surface reaction BHF₂_ads → BF₂_ads + H_ads on single-crystal Mo(321); RPBE//rev-vdW-DF2 (remark: not checked against measurements); reaction energy (each species adsorbed separately): -0.21 eV
amorphous SiO₂ with 4.1 OH/nm², reaction [C2F3O2]* + Ru(EtCp)2 → EtCp* + [C2F3O2]Ru(EtCp) (Ru(EtCp)2 = bis(ethylcyclopentadienyl)ruthenium) at a full inhibitor layer of CF3COOH (bound by CF3COOH + OH* → C2O2F3* + H2O; 3.4 per nm²), simulation cell cross-section 1.45 nm²; ωB97M-V//r²SCAN+rVV10 (remark: not checked against measurements; one patch of a glass that a learned potential made; the slab has a lower form); reaction energy (from the separated reactants to the adsorbed products): 2.15 eV; reaction energy (from the separated reactants to the separated products): 2.58 eV